Q: What does r2SCAN give for an In atom (bonded to 5 O; to 6 O without the defect; 2.98 Å from the defect) at interstitial H (charge -1; as H on metal; nearest metals In at 1.8 Å, In at 1.9 Å, Zn at 2.9 Å, In at 3.0 Å and In at 3.2 Å) in non-crystalline In-Zn oxide of metal composition In:Zn = 2:1 (remark: such values missed their lab check, which had only other elements; a learned potential made the glass; usually not the lowest form at this charge)?
A: The ¹¹⁵In nuclear quadrupole coupling constant (C_Q) is -147 MHz and the quadrupolar asymmetry is 0.51.

Task: estimate the HSE06 on r²SCAN geometries result for a Ga atom (bonded to 5 O; to 4 O without the defect; 2.39 Å from the defect) at interstitial H (charge +1; as a hydroxyl; nearest metals Ga at 2.4 Å, Ga at 2.4 Å, Ga at 2.6 Å, Zn at 2.7 Å and Zn at 3.1 Å) in non-crystalline Ga-Zn oxide of metal composition Ga:Zn = 5:1 (remark: such values missed their lab check; a learned potential made the glass).
Answer: C_Q(⁷¹Ga) 22.6 MHz

Q: What does r2SCAN give for interstitial B at the coincidence interface of Pnma NiSi(010) with Ta-terminated WC-type TaN(0001) (most stable site, solute coverage 1 atom per 1.42 nm², 5:19 coincidence cell, 7.4° rotation, TaN strained 3.5% and -3%) (remark: an idealized interface, with no sites tried inside the TaN)?
A: The r$_{min}$(B–Ni) measured from the solute is 2.00 Å, the r$_{min}$(B–Si) measured from the solute is 2.18 Å, the r$_{min}$(B–Ta) measured from the solute is 2.29 Å, the Bader charge of solute B is -1.15 e and the volume of the Voronoi polyhedron around the B solute is 9.7 Å^3.

Q: What does RPBE//rev-vdW-DF2 give for CH$_3$CH(CH$_3$)NH$_2$* on Al-terminated Ni$_2$Al$_3$(10$\bar{1}$1) (remark: the same calculation in rev-vdW-DF2 missed its lab check)?
A: The surface binding energy of the adsorbate, E$_b$ (negative if bound) is -0.70 eV and the reaction energy to form it from the gases CH$_4$, NH$_3$ and H$_2$ is 1.86 eV.

Q: What does rev-vdW-DF2//r²SCAN+rVV10 give for the ligand transfer F* + AlH(CH3)2 → H* + AlF(CH3)2, which hands H to a top Al atom (originally bonded to 4 F and 2 O) on amorphous AlOF (1.39 nm² cell) (remark: not checked against measurements; one site of one small amorphous model; the ligand ends on another atom; the starting site has a lower form)?
A: The energy change of reaction, separated reactants to products after desorption is 0.07 eV and the desorption energy (E$_{des}$) of the gas-phase product is 1.50 eV.

Q: What does HISS give for the H$_{i}$–C$_{O}$ complex in ordered Hf$_{0.5}$Zr$_{0.5}$O$_2$ (Pc, monoclinic) (on the O sublattice with 2 Hf and 1 Zr neighbours, average bond length 2.11 Å, total magnetization 1 μB for q = +2 and 0 μB for q = +1, in a metastable structure at q = +1) (remark: it has rearranged away from the named sites; one charge is never the lowest (negative U); the host also self-traps holes; such values missed their lab check)?
A: The E$_{em}$ for hole capture at q = +1 (vertical, if radiative) is 1.78 eV and the vertical absorption energy for exciting a valence band electron to the defect at charge +2 is 4.13 eV.

Q: What does DD-PBE0 on HSE06 geometries give for the Ag$_{Ga}$ defect in monoclinic Ga$_2$O$_3$ (charge +1, spin 1/2, on the Ga site with 6 O at a mean 2.00 Å, about C1 symmetry, nucleus: Ga with 4 O at 1.83 to 1.85 Å, 1.85 Å from the atom with the most spin) (remark: the isotropic part lacks core polarization)?
A: The gallium-69 contact hyperfine constant is -37.1 MHz and the b(⁶⁹Ga) (axial hf term, A∥ = a + 2b) is 2.61 MHz.

Task: estimate the r²SCAN on HSE06 geometries result for the Mn$_{Sn}$ defect in rutile SnO$_2$ (charge 0, spin 3/2, about D2h symmetry, nucleus: O with 1 Mn at 1.94 Å and 2 Sn at 2.08 to 2.09 Å, 1.94 Å from the atom with the most spin, mean of 4 alike) (remark: in a test radical the isotropic part was over 25% off the all-electron value).
Answer: isotropic hyperfine parameter a for ¹⁷O -0.76 MHz and anisotropic ¹⁷O hyperfine coupling constant b (A∥ = a + 2b) 2.85 MHz

Q: What does a mean-field microkinetic model on rev-vdW-DF2 (worse than guessing on published processes) give for Mo growth on Mo(111) by thermal ALD, half-cycle A: MoO$_2$Br$_2$, half-cycle B: B$_2$H$_6$ (doses: 10 Pa for 2 s then 100 Pa for 10 s, with 5 s purges) (remark: this model missed its lab check; a real surface may go on oxidising; saturation is unsure, as dense layers rebuild the surface; no growth of Mo, with solid B favoured; that may be false, as this functional puts deposition too far uphill)?
A: The net growth per cycle of molybdenum at a deposition temperature of 300 °C is 0.00 atoms/nm² and the net growth per cycle of molybdenum at a deposition temperature of 400 °C is 0.00 atoms/nm².

Task: estimate the HSE06 ΔSCF on r²SCAN+rVV10 geometries result for a surface Si atom (bonded to 3 Ge, and to F of the adsorbate; 0.4 Å below the adsorbate-free surface's top heavy atom) beside reacted F2 (split into 2 × F (on Si)) on clean p(2×2)-reconstructed Si$_{0.5}$Ge$_{0.5}$(100) surface with asymmetric dimers (adsorbed at a surface density of 0.82 × 10¹⁴ per cm²) (remark: one random arrangement of the alloy; other products may be lower).
Answer: E$_B$(Si 2p3/2) (adsorbate-free surface E$_{vac}$ = 0, calibrated to one experimental line) 105.06 eV and binding energy offset of the silicon 2p3/2 photoemission peak from the substrate's own peak 0.83 eV

Q: What does r²SCAN ΔSCF on r²SCAN+rVV10 geometries give for a Ru atom (in a molecule with no bond to the surface; bonded to 10 C) of intact adsorbed Ru(EtCp)2 on Ru(0001) with one fcc-bound H atom per top-layer Ru atom (adsorbed at a surface density of 0.99 × 10¹⁴ per cm²) (remark: its lab check passed, but had no case like this; less sure for a transition metal in a compound)?
A: The initial-state contribution to the Ru 3d5/2 core-level shift relative to the substrate peak is -2.00 eV.

Task: estimate the r²SCAN+rVV10 result for a freestanding (100)-oriented ZrO$_2$ thin film 6 cation layers thick, cut from the ferroelectric orthorhombic Pca2_1 phase (polar c axis, 1×2 surface cell (51 Å²), unpassivated, 2 Sm_Zr + 1 V_O per cell, Sm in the subsurface (second) cation layer) (remark: not checked against measurements; the k-mesh can miss a band edge; 4f levels left out).
Answer: dopant-side surface ionization potential 7.15 eV, ionization potential on the side away from the dopants 7.58 eV, surface electron affinity on the side of the slab closer to the dopants 3.36 eV, electron affinity of the far surface 3.79 eV and calculated band gap E$_g$ (counting any surface states) 3.8 eV

Task: estimate the r2SCAN result for a Ga atom (bonded to 6 O; 3.62 Å from the defect) at interstitial H (charge -1; as H on metal; nearest metals In at 1.8 Å, In at 2.1 Å, Ga at 2.7 Å, In at 3.2 Å and Ga at 3.4 Å) in non-crystalline In-Ga oxide of metal composition In:Ga = 1:1 (remark: such values missed their lab check; a learned potential made the glass; usually not the lowest form at this charge; includes a lasting rearrangement of the glass).
Answer: C_Q(⁷¹Ga) -13.2 MHz and quadrupolar asymmetry 0.65

Task: estimate the r²SCAN on r²SCAN+rVV10 geometries result for a C atom (bonded to H and 2 C; one of 4 alike) of intact adsorbed HfCp(NMe2)3 on uncovered (111) face of CoSi$_2$ with a terminal silicon–cobalt–silicon trilayer (adsorbed at a surface density of 0.91 × 10¹⁴ per cm²) (remark: partly dissociated, with a bond stretched by over 18%).
Answer: Bader charge on C in the ground state -0.04 e and range of initial-state C 1s core-level shifts among like atoms (max − min) 0.19 eV

Q: What does r2SCAN give for an extra H atom in amorphous W36Si14N50 (in one cell, at the highest saddle of the easiest endless path, with nearby atoms W 1.68, N 1.89, N 2.15 Å away, without zero-point energy) (remark: not checked against measurements; for H in metallic glasses such barriers are mostly above the measured ones; a learned potential made the glass)?
A: The per-atom activation energy of the permeation coefficient with H$_2$ gas as the reference state is 1.24 eV.

Task: estimate the r2SCAN result for Sn at the metal/ceramic-type coincidence boundary joining Rh(111) to the Si-terminated (111) face of 3C-SiC (1 solute per 0.75 nm², 4:3 surface unit cell match, twist angle 30°, SiC strain 0.7% and 0.7%) (remark: not checked against measurements; an idealized interface, with no sites tried inside the SiC; the conductor would break within itself first; includes a transfer of charge that parted faces wouldn't have).
Answer: surface segregation energy, substitutional solute in bulk Rh to the SiC fracture surface, negative if bound -0.66 eV

Q: What does r²SCAN + T-matrix give for the Cl$_{P}$ defect in zincblende BP (defect charge of +2) (remark: not checked against measurements)?
A: The first (lowest) phonon-scattering resonance frequency, from phase shifts, whether sharp or broad is 4.1 THz.

Task: estimate the DD-r²SCAN result for the Al$_{N}$ defect in wurtzite AlN (P6$_3$mc, hexagonal) (total magnetization (μB): 0 for q = +4, 1 for q = +3) (remark: the same atoms are lower as another defect; one charge is never the lowest (negative U); an unsure charge correction).
Answer: (4+/3+) level relative to the valence band maximum 3.01 eV and (4+/3+) level's depth below the conduction band minimum 3.64 eV

Q: What does PBEsol give for Zn at the metal/ceramic-type coincidence boundary joining Ir(111) to the Si-terminated (111) face of 3C-SiC (1 solute per 0.77 nm², 4:3 surface unit cell match, twist angle 30°, SiC strain 1.9% and 1.9%) (remark: the same calculation in r2SCAN missed its lab check; an idealized interface, with no sites tried inside the SiC; the conductor would break within itself first)?
A: The free-surface minus interface segregation energy per solute atom (Rice-Wang, negative = embrittling), with the solute on the Ir fracture surface is -0.20 eV.

Q: What does r²SCAN+rVV10 on rev-vdW-DF2 geometries give for an ordered monolayer of the sulfonic acid C8H18O3S (R-SO3H → RSO3* + H*, R = octyl, H* on a surface anion) on Al$_2$O$_3$(1$\bar{1}$02) (α phase, clean surface) (2.74 × 10¹⁴ molecules/cm², 2 per cell) (remark: this kind of calculation missed its lab check; such changes were mostly too negative)?
A: The work function shift relative to the uncoated surface, from the vacuum potential step in the absence of band bending is -0.20 eV.

Task: estimate the PBEsol ΔSCF on r²SCAN+rVV10 geometries result for a surface Ta atom (bonded to 10 Ta, and to Zn of the adsorbate; level with the adsorbate-free surface's top heavy atom; one of 3 alike) beside reacted ZnEt2 (split into C2H5Zn (on Ta) and C2H5 (on Ta)) on clean (110) surface of tantalum (adsorbed at a surface density of 0.81 × 10¹⁴ per cm²) (remark: its lab check passed, but had no case like this; other products may be lower).
Answer: binding energy of the Ta 4f7/2 photoemission line (zero at the Fermi level, calibrated using one measured line) 21.87 eV and binding energy offset of the tantalum 4f7/2 photoemission peak from the substrate's own peak 0.30 eV

Task: estimate the HSE06 on r²SCAN geometries result for an O atom (bonded to 2 Ga and 1 Zn; 2.99 Å from the defect) at an O vacancy with one H 3.6 Å away (charge -1; as H on metal; the missing O was bonded to 2 Ga and 1 Zn; the metals nearest to the vacant site are Ga at 1.5 Å, Ga at 1.6 Å, Zn at 2.1 Å, Ga at 3.2 Å and Ga at 3.2 Å) in amorphous Ga-Zn oxide (Ga:Zn = 2:1) (remark: such values missed their lab check; a learned potential made the glass; metals trap two of the electrons; includes a lasting rearrangement of the glass).
Answer: C_Q(¹⁷O) 4.95 MHz

Task: estimate the DD-r²SCAN + one-dimensional multiphonon theory with HSE06 coupling result for the Te$_{Si}$–Pt$_{Si}$ complex in diamond cubic Si (total magnetization (μB): 0 for q = +2, 1 for q = +1) (remark: such values missed their lab check badly, and real capture can be far faster).
Answer: hole trapping cross-section at 300 K, direct multiphonon mechanism, trap charge +1 before capture 3.9e-16 cm²

Q: What does r2SCAN give for Ti on Ru's site in amorphous Ru50Zr50 (mean over sites) (remark: this method missed its lab check; a learned potential made the glass; some hops differ from the host atom's; sites were chosen for an easy hop of the host's atom)?
A: The ΔQ relative to Ru self-diffusion (ΔE$_m$ − E$_b$, vacancy mechanism, E$_b$ > 0 for attraction) is 0.87 eV.